## rhombohedral Bi2GeTe4 [#166]
r2SCANh results
calculated smallest direct gap: 1.29 eV
density ρ: 7.18 g/cc
ΔE vs. competing phases: 43 meV per atom
measured: band gap = 0.18 eV, density = 7.512 g/cm³ (trigonal, X-ray density)

## BaMgPF [P4/nmm]
r2SCAN+U ΔSCF, scaled to measurement results
estimated energy of the first Ce³⁺ 4f–5d absorption band: 2.99 eV

## Pd5InAs [P4/mmm], (112) surface
RPBE results
RPBE E_ads(H2S, molecular): -0.36 eV

## tetragonal ordered K0.5Li0.5F [#129]
r2SCAN results
formation energy per atom: -3.04 eV atom⁻¹